An O atom (neighbours Zn at 1.96 Å (which has 4 O), Zn at 1.97 Å (4 O), Zn at 2.02 Å (4 O), Zn at 2.07 Å (4 O)) in amorphous Ga-Zn oxide (Ga:Zn = 1:5) (defect-free, quenched sample 4, 1 eV broadening, energy scale calibrated to ZnO's measured peak) was studied in LAK with a full core hole on r²SCAN geometries (remark: not checked against measurements; a learned potential made the glass), where its O K-edge σ_abs at peak 1 of 2 equals 1.13 Mb and its σ_abs at O K-edge peak 2 of 2 equals 0.39 Mb. An O atom (neighbours Zn at 2.04 Å (which has 4 O), In at 2.11 Å (5 O), In at 2.15 Å (6 O), In at 2.20 Å (5 O)) in a-InGaZnO4 at a low density of 4.75 g/cm³ (undefected host, quenched structure no. 5, broadening width 1 eV, energies corrected to reproduce the experimental peak in ZnO) was studied in r²SCAN with a full core hole (remark: not checked against measurements; a learned potential made the glass), where its O K-edge σ_abs at peak 1 of 3 equals 0.90 Mb, its σ_abs at O K-edge peak 2 of 3 equals 0.78 Mb and its oxygen K-edge X-ray absorption cross section at peak 3 of 3 equals 0.74 Mb.